{"compound": "barium gold antimonide (BaAuSb)", "space_group": "P6_3/mmc", "method": "DFT (r2SCAN)", "incompressibility [GPa]": 50}